First-principles data

compound, symmetry, system, method, remark, result
clean (0001) surface of ruthenium in comparison with amorphous SiO2 bearing 4.1 OH per square nanometer, -, "initial uptake of tricarbonyl(trimethylenemethane)ruthenium after the inhibitor N,N-dimethylaniline (100 Pa; a full layer wherever it stays), under 10 Pa of precursor", transition-state theory on optB88-vdW//r2SCAN+rVV10 (no better than guessing on published processes), "r2SCAN+rVV10 missed its lab check on sticking probabilities; first steps on ideal surfaces, not a film's selectivity; one patch of a glass that a learned potential made; the reference surface relaxed to a lower form; the slab has a lower form; this approach missed its lab check on selectivity; uptake on Ru(0001) is rough", log10 of the uptake selectivity for Ru(0001) over SiO2 (ratio of rates) at 150 °C -9.9
product complex of the gas-phase reaction Si(CH3)2(N(CH3)2)2 + Si(OH)(NH2)3 → Si(CH3)2(N(CH3)2)(OSi(NH2)3) + HN(CH3)2, -, singlet; second reactant: a molecular model of a silanol on nitride; surface modeled: silicon nitride, PW6B95-D3(BJ)//ωB97X-D3(BJ), not checked against measurements, enthalpy at 298 K with respect to the infinitely separated reactants -95.8 kJ mol⁻¹
dissociation of adsorbed Mo(CH2CHCH) into Mo* and CH2CHCH* on Mo(110), -, -, rev-vdW-DF2, -, "d(Mo–C) at the transition state for the bond being cleaved 3.46 Å; ν_imag of the transition state (magnitude, slab frozen) 60 cm⁻¹; total net Bader charge of the adsorbed species in the TS geometry -1.12 e; ZPE correction to the forward barrier 0.01 eV"
a free-standing (11-20) film of 10 cation layers cut from wurtzite (P63mc) GaN, -, with 1 NH3 taken up on each face per 29 Å² cell, r2SCAN+rVV10, not checked against measurements, ⟨d_M–N⟩ for surface μ_3-N 1.88 Å; average net atomic charge (Bader) of surface nitrogen with 3 cation neighbors -1.56 e; mean d(M–NH) for surface NH bonded to 3 cations 1.95 Å; mean net Bader charge of NH bridging 3 cations at the surface -1.05 e; mean d(M–NH2) for surface NH2 bonded to 1 cation 1.89 Å; ⟨q_Bader⟩ of μ_1-NH2 at the surface -0.57 e
wurtzite GaN containing 8.33 at.% indium relative to total cations, -, "(0001) thin film under +2% biaxial strain, one quasirandom Ga44In4N48 supercell", PBEsol, not checked against measurements, stiffened longitudinal acoustic velocity along c 7.44 km s⁻¹
amorphous InGaZnO4 (a-InGaZnO4), -, O atom (of those within 4 Å) whose 1s level changes most at an O vacancy holding one H (charge +1), r2SCAN ΔSCF, "not checked against measurements; a learned potential made the glass; without the cell's charged background, about 0.2 eV higher per unit of positive charge; some sites aren't minima in HSE06; some sites include a lasting rearrangement of the glass", "O 1s ⟨ΔE_b⟩ over 48 sites (zero at the mean O binding energy of the film without defects) 0.16 eV; O 1s BE shift vs. the defect-free film's O mean (lowest of 48 sites) -0.49 eV; XPS binding-energy shift of O 1s from the oxygen average in the defect-free film (highest value among 48 sites) 0.97 eV; mean core-level binding-energy shift ΔE_B of O 1s (3 sites bonded to 1 Ga and 2 Zn, zero at the O average of the defect-free film) 0.33 eV; mean core-level binding-energy shift ΔE_B of O 1s (3 sites bonded to 2 In and 1 Ga, zero at the O average of the defect-free film) -0.09 eV; average O 1s binding energy shift of the 7 O atoms coordinated by 2 In, 1 Ga and 1 Zn, with respect to the O average in the defect-free film 0.10 eV"
"amorphous multicomponent oxide with In, Ga and Zn cations in a mole ratio of 1:1:2", -, "O atom (bonded to 1 Ga and 3 Zn; 3.00 Å from the defect) at interstitial H (charge -1; as a hydroxyl; nearest metals Zn at 2.5 Å, In at 2.6 Å, Zn at 2.6 Å, Zn at 2.9 Å and Zn at 3.0 Å)", LAK on r2SCAN geometries, "such values missed their lab check; a learned potential made the glass; it may ionize in a larger cell; metals trap two of the electrons, and in HSE06 such forms are almost never as stable as charge +1; includes a lasting rearrangement of the glass", C_Q (e²qQ/h) of ¹⁷O -0.94 MHz
RuAl, Pm-3m, "vacancy-mediated migration of zinc, replacing ruthenium, with a ruthenium-site vacancy as its partner", r2SCAN, not checked against measurements, "vacancy–solute binding energy, positive for attraction 0.27 eV"